{"compound": "L12 TiPd3", "space_group": "Pm-3m", "system": "+3% uniaxial strain along [111], other dimensions held", "method": "OFR2", "strain energy [meV/atom]": 13.51, "uniaxial stress (+ tensile, − compressive) [GPa]": 9.785}